Calculated properties

BaFe<sub>2</sub>Al<sub>9</sub> [P6/mmm, #191]
functional: DFT-r2SCAN
rigidity modulus: 50 GPa
modulus of elasticity: 124 GPa

La<sub>3</sub>SiTe<sub>2</sub> [Fddd, #70]
functional: r²SCAN+rVV10
rigidity modulus: 33 GPa
modulus of elasticity: 84 GPa

MgPt<sub>5</sub>Be<sub>4</sub> [P4/mmm, #123]
functional: DFT-r2SCAN
rigidity modulus: 99 GPa
modulus of elasticity: 255 GPa

Ca2Au3Ga2 [Cmcm]
functional: DFT-PBEsol
rigidity modulus: 22 GPa
modulus of elasticity: 60 GPa

Sc5SbTe5 [C2/m]
functional: r²SCAN+rVV10
rigidity modulus: 38 GPa
modulus of elasticity: 94 GPa

Cu2MgSiTeS3 [Cm]
functional: DFT-r2SCAN
rigidity modulus: 29 GPa
modulus of elasticity: 76 GPa

ScAgAl2 [P4/mmm]
functional: DFT-r2SCAN
rigidity modulus: 61 GPa
modulus of elasticity: 150 GPa

SrPtSn<sub>3</sub> [I4mm, #107]
functional: DFT-r2SCAN
rigidity modulus: 22 GPa
modulus of elasticity: 61 GPa